At the r2SCAN level, HfScSbO6 (P312, No. 149) shows a shear modulus G of 88 GPa and a Young's modulus E of 225 GPa.

At the r2SCAN+rVV10 level, half-Heusler SnAuSc shows a shear modulus G of 53 GPa and a Young's modulus E of 135 GPa.

According to r2SCAN+U, Ga4V2O9 (C2/c) has a shear modulus G of 93 GPa and a Young's modulus E of 246 GPa.

According to r2SCAN, CdCuAgSiS4 (I-4, No. 82) has a shear modulus G of 23 GPa and a Young's modulus E of 63 GPa.

At the r2SCAN level, ScCu3S3 (R-3, No. 148) shows a shear modulus G of 43 GPa and a Young's modulus E of 111 GPa.

At the r2SCAN+U level, NbCo3Li2O8 (P6_3mc, No. 186) shows a shear modulus G of 86 GPa and a Young's modulus E of 223 GPa.

According to r2SCAN+rVV10, In2Ba2Se5 (Pbca, No. 61) has a shear modulus G of 17 GPa and a Young's modulus E of 44 GPa.

According to r2SCAN, monoclinic In2Ge2O7 has a shear modulus G of 54 GPa and a Young's modulus E of 144 GPa.